Simulation summary

- strontium zinc platinum germanide SrZn2PtGe [I4mm, No. 107]: r²SCAN crystal density 8.132 g/cm3, mean nearest-neighbour distance 2.678 Å, length of lattice vector a 4.342 Å, cell length c 10.53 Å, mean distance d_avg of the 8 nearest atoms from the Zn site 2.827 Å